Simulation summary

KRbAl2Ge2O8 (P3), H substituting for O (site 3 of 4), 12.5% H; RPBE; cell spin magnetic moment: 1 Bohr magnetons; highest spin magnetic moment among all atomic sites: 0.191 Bohr magnetons
Al1 As4 Ga1 In2 (R3m), neutral Ga-on-As antisite defect (GaAs) (next to 1 Al and 3 In), cell size N_atoms = 32; DFT (LDA); calculated highest occupied to lowest unoccupied eigenvalue gap: 0.000 eV